| Compound | System | Functional | Remark | Mean ICOHP per Cl-Al bond, added Cl with 1 Al neighbors [eV] |
|---|---|---|---|---|
| AlN(10-10) slab with 9.7 HCl per nm² adsorbed on its originally bare surface | 0.93 nm² surface cell | r2SCAN+rVV10 | a rebuilt layer, which a real surface needn't reach; from a provisional projection | -7.38 |